PET-OMAD-S (machine-learned potential) gives rhombohedral CsGeCl₃ (space group R3m) a volume of 30 Å^3/atom.
PBE gives trigonal Ba₂SrTi₃O₉ (space group P3m1) ([11̄00] axis strained uniaxially by -1%) an average strain perpendicular to the loading direction of 0.363 %.
PBEsol gives tetragonal KMgSb (space group P4/nmm) (-4.5% (001) biaxial strain) a calculated min. direct gap of 1.457 eV.
PBE gives TiIrPd2Si4 (space group Pm) (-2% biaxial strain in the (001) plane) a DOS near EF (about ±0.2 eV) of 0.292 states/eV per atom.
HSE06@PBE gives LaLuAl2O6 (space group P4/mmm) (at 7.5 GPa) a calculated min. direct gap of 5.497 eV.
PBEsol predicts that tetragonal Ba₂RuNbO₆ (space group P4/mmm) (-1.5% (110) biaxial strain) has a volume of 13 Å^3/atom.
PBE predicts that hexagonal GaC (space group P6₃/mmc) (remark: doubtful) has a lowest zone-centre optic mode frequency (negative when imaginary) of -110.9 cm^-1.
vdW-DF-C09 predicts that tetragonal Ga₅P₂As₃ (space group I4̄m2) ([100] axis strained uniaxially by -0.5%) has a conduction-band effective mass of 0.04 m₀.
MACE-MPA-0 (machine-learned potential) gives orthorhombic TiHf₂NbO₈ (space group Cmm2) a ΔEf of -3.3 eV atom⁻¹.
PBEsol gives monoclinic ZnSnO₃ (space group C2/m) a volume of 13 Å^3/atom.
LDA gives rhombohedral V₂Te₃ (space group R3̄) (under biaxial strain of +2% in the (0001) plane, other dimensions fixed) a DOS near EF (about ±0.2 eV) of 1.136 states/eV per atom, a spin polarisation in the vicinity of the Fermi level of 85.47 % and a maximum local spin moment of 1.945 μB.
PBEsol gives cubic Ba₂TiPbO₆ (space group Fm3̄m) a volume of 14 Å^3/atom.
PBE predicts that GeSnSSe (space group R3m) has a ΔEf of -0.3 eV atom⁻¹.
LDA gives MoSi2C3 (space group Imm2) (remark: doubtful: it includes the strain energy of another functional's geometry) a ΔEf of 0.3 eV atom⁻¹.
r2SCAN+D3(BJ) gives Td-TaIrTe₄ (-2% (001) biaxial strain) a longest Te–neighbour distance in the first coordination sphere of 2.871 Å and a strain component in the direction normal to (001) of 1.792 %.
r²SCAN predicts that tetragonal Pb₂HfTiO₆ (space group P4/mmm) (pressurized to 9 GPa) has a calculated bandgap of 2.0 eV.